DFT results

Q: What does HSE06 give for Ag-site Cu in triclinic AgAuS2 in P-1, No. 2 (1 in 9) (remark: doubtful: it includes the strain energy of another functional's geometry)?
A: The substitution energy is -0.10 eV.

Task: estimate the GGA-PBEsol result for the (010) surface of BaPb4Se5 in Immm (9.3 Å film).
Answer: electron affinity 3.39 eV